(112̄0)-oriented Ge₅Si₄C surface [No. 160], 3.8 Å film
functional: mBEEF
remark: doubtful: it includes the strain energy of another functional's geometry
E_surf: 0.75 J/m^2

(112̄0)-oriented MoNb₂ZrN₄ surface [No. 156], 6.0 Å film
functional: LDA
remark: doubtful: it includes the strain energy of another functional's geometry
E_surf: 2.70 J/m^2

(112̄0)-oriented CaO surface [No. 194], 9.9 Å film
functional: MACE-MPA-0 (machine-learned potential)
E_surf: 0.76 J/m^2
lab value: CaO (Fm-3m): mean surface energy = 1.37 J/m² (powder, 296 K, surface enthalpy from heat of solution, heat of dissolution)

(100)-oriented CdC₄N₂H₄Cl₂ surface [No. 12], 17.3 Å film
functional: HSE
E_surf: 0.05 J/m^2

(0001)-oriented Mo₅Ti₂ surface [No. 166], 12.7 Å film
functional: GGA-PBEsol
E_surf: 3.48 J/m^2

(110)-oriented Au₂YMg surface [No. 123], 7.2 Å film
functional: HSE12s
remark: doubtful: it includes the strain energy of another functional's geometry
E_surf: 0.88 J/m^2

(112̄0)-oriented Ru₃Mo₂W surface [No. 187], 6.9 Å film
functional: LDA
remark: doubtful: it includes the strain energy of another functional's geometry
E_surf: 3.39 J/m^2

(100)-oriented Pd₂SrSb₂ surface [No. 129], 6.9 Å film
functional: HSEsol
remark: doubtful: it includes the strain energy of another functional's geometry
E_surf: 0.89 J/m^2

SrCF [C2/m], (010) surface, 6.1 Å film
functional: r²SCAN+rVV10
E_surf: 0.83 J/m^2

(010)-oriented Al₂GaCuRh₂Hf₃ surface [No. 38], 12.4 Å film
functional: HSE
remark: doubtful: it includes the strain energy of another functional's geometry
E_surf: 2.34 J/m^2

(112̄0)-oriented Na₆AsBi surface [No. 187], 5.2 Å film
functional: GGA-PBEsol
E_surf: 0.30 J/m^2

(100)-oriented Al₂Ga₄AsSb₅ surface [No. 5], 19.2 Å film
functional: PET-OMAD-S (machine-learned potential)
E_surf: 0.56 J/m^2

ZrCuGa [P-6m2], (11-20) surface, 10.4 Å film
functional: SCAN+rVV10
remark: doubtful: it includes the strain energy of another functional's geometry
E_surf: 2.29 J/m^2

(100)-oriented NbHf₄C₅ surface [No. 87], 7.2 Å film
functional: PET-OMat-S (machine-learned potential)
E_surf: 2.30 J/m^2

CsLiPbSe2 [C2/m], (110) surface, 8.6 Å film
functional: MS1
remark: doubtful: it includes the strain energy of another functional's geometry
E_surf: 0.20 J/m^2

Lu2TiO5 [Cmcm], (001) surface, 5.1 Å film
functional: GGA-PBEsol
E_surf: 1.52 J/m^2

(100)-oriented HfMg₂O₄ surface [No. 12], 15.8 Å film
functional: LDA
remark: doubtful: it includes the strain energy of another functional's geometry
E_surf: 0.87 J/m^2

(110)-oriented BiInRh surface [No. 216], 20.5 Å film
functional: GGA-PBEsol
E_surf: 0.84 J/m^2

(010)-oriented Ti₃Hf₂Ge₄ surface [No. 14], 10.3 Å film
functional: r²SCAN+SOC
remark: doubtful: it includes the strain energy of another functional's geometry
E_surf: 2.18 J/m^2

(110)-oriented CuZr₂Hf surface [No. 123], 6.7 Å film
functional: r²SCAN+D3(BJ)-ATM+SOC
remark: doubtful: it includes the strain energy of another functional's geometry
E_surf: 1.99 J/m^2

(110)-oriented ScRbO₂ surface [No. 122], 10.5 Å film
functional: HISS
remark: doubtful: it includes the strain energy of another functional's geometry
E_surf: 1.05 J/m^2

V3W3Ge2 [R32], (10-10) surface, 5.9 Å film
functional: r²SCAN
E_surf: 2.76 J/m^2

(112̄0)-oriented Nb₄InC₂Bi surface [No. 187], 4.9 Å film
functional: r²SCAN
E_surf: 1.84 J/m^2

TaWCr2 [Fm-3m], (110) surface, 6.4 Å film
functional: HSE
remark: doubtful: it includes the strain energy of another functional's geometry
E_surf: 3.63 J/m^2

(001)-oriented Ta₂TiGe₆ surface [No. 21], 6.7 Å film
functional: HSE
remark: doubtful: it includes the strain energy of another functional's geometry
E_surf: 2.14 J/m^2

(001)-oriented VSr₂N₃ surface [No. 15], 18.3 Å film
functional: PET-OMAD-S (machine-learned potential)
E_surf: 1.00 J/m^2

(112̄0)-oriented Li₆NCl₃ surface [No. 164], 3.6 Å film
functional: GGA-PBEsol
E_surf: 0.36 J/m^2

(112̄0)-oriented BiTlNaRb surface [No. 160], 10.6 Å film
functional: SCAN
remark: doubtful: it includes the strain energy of another functional's geometry
E_surf: 0.29 J/m^2

(100)-oriented Ga₂In₃As₂Sb₃ surface [No. 119], 8.7 Å film
functional: HSE
remark: doubtful: it includes the strain energy of another functional's geometry
E_surf: 0.45 J/m^2

KNaPH [P3m1], (11-20) surface, 14.9 Å film
functional: TM
remark: doubtful: it includes the strain energy of another functional's geometry
E_surf: 0.33 J/m^2

(100)-oriented CoLaBC surface [No. 129], 9.3 Å film
functional: vdW-DF-cx
remark: doubtful: it includes the strain energy of another functional's geometry
E_surf: 1.87 J/m^2

(110)-oriented KO surface [No. 64], 7.2 Å film
functional: MACE-MPA-0+D3(BJ) (machine-learned potential)
E_surf: 0.51 J/m^2